Computed values

the reaction (CH3)2NNH2* → N(CH3)2* + NH2* on Ru(0001) precovered with 1.9 (MeCp) per nm², 1.59 nm² cell
functional: rev-vdW-DF2
remark: this method missed its lab check on clean surfaces' barriers; any barrier to entering the layer is left out
transition-state level on the energy profile, with the gas-phase reactant as zero: -0.96 eV